Simulation summary

Q: What does SevenNet-0 (machine-learned potential) give for Li3AgBr4 (I-42m)?
A: The bulk modulus is 22 GPa.